| crystal | space group | method | ρ [g cm⁻³] | energy relative to the most stable decomposition products [meV atom⁻¹] | cohesive energy (E<sub>coh</sub>) [eV/atom] |
|---|---|---|---|---|---|
| monoclinic ordered K<sub>1.5</sub>Na<sub>0.5</sub>FeO<sub>4</sub> | C2/c | DFT (r2SCAN) | 2.91 | -8 | 4.10 |